{"formula": "clean Mo(110)", "case": "reaction MoOF4 → MoOF3* + F* at a full inhibitor layer of butanethiol (bound by BuSH → C4H9S* + ½ H2; 5.9 per nm²), less one molecule per cell,, 1.54 nm² surface unit cell", "xc": "rev-vdW-DF2//r2SCAN+rVV10", "remark": "not checked against measurements; the inhibitors move aside, over an unknown barrier; the top may be a constrained point on the way into the layer", "transition-state energy relative to the separated reactants [eV]": -0.76}
{"formula": "polar Pca2₁ phase of Hf0.5Zr0.5O2 with 3.12 cat.% Mg and compensating vacancies on 1.56% of O sites", "case": "(111) layer biaxially strained by -1%, one Zr16Hf15MgO63 quasirandom cell, no configurational averaging", "xc": "LDA", "remark": "not checked against measurements", "εr^S (static, mean)": 22.3, "low-frequency dielectric constant along the growth direction at constant strain": 23.1, "tr(ε∞)/3": 5.25, "static dielectric tensor component ε11 at fixed strain, with 1 along the long axis a": 19.4, "constant-strain static dielectric constant, b-axis component": 23.8, "κ along the polar axis c (static, fixed strain)": 23.7}
{"formula": "clean Ta(110)", "case": "Al atom (bonded to 4 Ta of the surface) of reacted AlCl3 (split into Al (on Ta) and 3 × Cl (on Ta)), surface concentration Γ = 0.81 nm⁻²", "xc": "r2SCAN ΔSCF on r2SCAN+rVV10 geometries", "remark": "not checked against measurements; other products may be lower", "work-function-corrected Al 2p3/2 binding energy shift vs. Al with 3 bonded Cl neighbours in AlCl3 vapour (Φ of the adsorbate-free surface added) [eV]": -6.10, "Al 2p3/2 binding-energy shift excluding final-state relaxation, with the pre-adsorption surface work function added (reference: Al bonded to 3 Cl in gas-phase AlCl3) [eV]": -1.90, "screening contribution to the Al 2p3/2 binding energy shift with respect to Al bound to 3 Cl in gaseous AlCl3, with the work function of the adsorbate-free surface added [eV]": -4.20}
{"formula": "amorphous In-Ga mixed oxide with a molar In-to-Ga ratio of 1:5", "case": "O atom (bonded to 3 Ga; 2.95 Å from the defect) at interstitial H (charge -1; as H on metal; nearest metals Ga at 1.5 Å, Ga at 2.5 Å, In at 2.5 Å, Ga at 3.0 Å and Ga at 3.2 Å)", "xc": "HSE06 on r2SCAN geometries", "remark": "such values missed their lab check; a learned potential made the glass; usually not the lowest form at this charge; includes a lasting rearrangement of the glass", "¹⁷O C_Q [MHz]": 5.74}
{"formula": "fluorinated anatase TiO2(101) surface bearing 10.3 F per nm²", "case": "reaction Ti* + F* + SiCl4(g) → TiCl* + SiFCl3(g) at a top Ti atom (originally bonded to 4 O and 2 F), surface unit cell of 1.16 nm²", "xc": "HSE06-D3(BJ)//r2SCAN+rVV10", "remark": "not checked against measurements", "reaction energy ΔE for taking up the ligand [eV]": -0.34}
{"formula": "Sc3RhC4", "sg": "Immm", "case": "crystal structure from r²SCAN, cell edges a, b, c in order of increasing length", "xc": "HSE06 + Boltzmann transport with a constant relaxation time", "remark": "the same calculation in r2SCAN missed its lab check on Hall coefficients for a constant mean free path; the lattice has imaginary phonons at 295 K in one or more functionals; a component's sign depends on the scattering that is assumed; so anisotropic that a polycrystal's value can lie far from the mean", "ordinary Hall effect (OHE) coefficient in a weak a-axis magnetic field at 295 K (negative for electrons) [×10⁻¹⁰ m³/C]": 2.10, "initial slope dρ_H/dB of the ordinary Hall resistivity for B ∥ b at 295 K (negative if electron-like) [×10⁻¹⁰ m³/C]": 6.14, "low-field ordinary Hall coefficient RH at 295 K for B ∥ c [×10⁻¹⁰ m³/C]": 3.08, "295 K ordinary Hall coeff. (low field, avg. over directions, − for electrons, + for holes) [×10⁻¹⁰ m³/C]": 3.77}
{"formula": "aqueous-phase [Ga(HO2)2(H2O)4]+", "case": "octahedral, singlet, ligand bound by 2 O, protonated at O ×2; ligand, in any protonation state: peroxide", "xc": "B3LYP-D4/C-PCM with 12 explicit outer waters", "mean coordination bond length ⟨Ga–O_lig⟩ [Å]": 1.937, "mean Ga–O(H2O) bond length [Å]": 2.040, "number of hydrogen bonds donated to outer-sphere water molecules": 8, "no. of H-bonds accepted from outer H₂O": 3}
{"formula": "missing O atom near the interface of amorphous SiO2 with amorphous InGaZnO4", "case": "3.1 Å into the amorphous InGaZnO4 from interface 2, total charge 0, reaction: the O vacancy + H2 → 2 H on its cations", "xc": "r2SCAN", "remark": "one path at one site in one model; an end point may not be fully relaxed; more than one step, with one saddle converged; not checked against measurements", "relative energy of the transition state (zero: separated neutral site and H2 gas molecule) [eV]": 1.29}
{"formula": "amorphous Ta2O5 with 4.7×10¹⁴ OH/cm²", "case": "reaction C4H10O3P* + H2O → BuPO3H2 + OH* at a full inhibitor layer of butylphosphonic acid (bound by BuPO3H2 + OH* → PC4H10O3* + H2O; 4.7 per nm²), cell footprint 1.27 nm², gas pressure set to 10 Pa", "xc": "transition-state theory on rev-vdW-DF2//r2SCAN+rVV10", "remark": "r2SCAN+rVV10 missed its lab check on layers' densities and losses; one patch of a glass that a learned potential made; the reference surface relaxed to a lower form; the slab has a lower form", "kB T² d ln k_des/dT for the gaseous product at 250 °C [eV]": 1.41, "common logarithm of k_des in s⁻¹ for the volatile product at 250 °C": 8.4}
{"formula": "polar Pca2₁ phase of HfO2 with 3.12 cat.% La and 3.12 cat.% Ta", "case": "cell and ions relaxed to zero stress, single Hf30LaTaO64 SQS cell, single-domain state, 1 along the long axis, 3 along P measured from the fluorite phase", "xc": "HSE06", "remark": "not checked against measurements", "piezoelectric strain coefficient d33 [pm/V]": -1.8, "piezoelectric strain coefficient d31 [pm/V]": -5.1, "piezoelectric strain coefficient d32 [pm/V]": -1.2, "piezoelectric strain coefficient d15 [pm/V]": -3.9, "piezoelectric strain coefficient d24 [pm/V]": 5.8, "effective d33,f of a film clamped by its substrate, along c [pm/V]": -3.52}
{"formula": "bare Pd(111)", "case": "etch step CF4(g) → CF3 (on 1 Pd) + F (on 3 Pd) (CF4 breaking its C-F bond), 1.05 nm² cell", "xc": "r2SCAN+rVV10", "remark": "r2SCAN+rVV10's magnetism here may be an artefact", "r(F-C) at the TS, bond broken [Å]": 2.20, "lower bound on the imaginary frequency of the first-order saddle point [cm^-1]": 186}
{"formula": "clean W(110)", "case": "reaction RuCpEt(CO)2 → Ru(C5H5)(CO)2* + Et* (RuCpEt(CO)2 = dicarbonyl(cyclopentadienyl)(ethyl)ruthenium), 1.13 nm² surface unit cell", "xc": "rev-vdW-DF2//r2SCAN+rVV10", "remark": "r2SCAN+rVV10 missed its lab check on barriers", "ΔE‡ (from the adsorbed state) [eV]": 0.51, "transition-state energy relative to the separated reactants [eV]": -3.38}
{"formula": "rock-salt MgO", "case": "V_Mg-H_i associate, global-minimum configuration found for each charge state", "xc": "HSEsol", "remark": "not checked against measurements", "Ω_rel for q = -1 with EF at the valence-band maximum [Å^3]": 2.3, "relaxation volume of the defect with charge -1, electron chemical potential at the CBM [Å^3]": -7.9, "minimum dE_f/dε over defect orientations for biaxial tensile strain in the (001) plane, q = -1, EF at the VBM [meV/%]": -72, "maximum dE_f/dε over defect orientations for biaxial tensile strain in the (001) plane, q = -1, EF at the VBM [meV/%]": -15, "lowest slope of formation energy vs. tensile strain among defect orientations, uniaxial stress along [110], charge -1, Fermi level at the valence band maximum [meV/%]": -34, "maximum strain derivative of the defect formation energy over orientations, uniaxial tension along [110], charge state -1, Fermi level at the VBM [meV/%]": -7}
{"formula": "Si dangling bond (backed by two N and one O) with P in place of the Si near the interface of SiO2 on Si3N4", "case": "0.7 Å deep in a-Si3N4, measured from interface 2", "xc": "r2SCAN", "remark": "one site in one model; the same calculation in HSE06 missed its lab check", "trap energy ET − EV for the 0/-1 transition, with respect to the a-Si3N4 valence band [eV]": 1.89}
{"formula": "a 2-atom W cluster on α-cristobalite SiO2(101) with 4.9 Cl per nm²", "case": "unreacted with the surface", "xc": "HSE06+D3(BJ)//r2SCAN+rVV10", "remark": "the same calculation in r2SCAN+rVV10 missed its lab check; rests on an intact structure that is metastable against reacting with the surface", "energy of the heaped or upright form less the flat-lying form [eV]": 0.14}
{"formula": "H atom transfer from adsorbed CH2CH to the Si-terminated (112) surface of tetragonal WSi2, leaving CH2C*", "xc": "RPBE//rev-vdW-DF2", "remark": "not checked against measurements; the surface itself rearranges", "reaction energy at infinite separation of the adsorbed species [eV]": -0.06}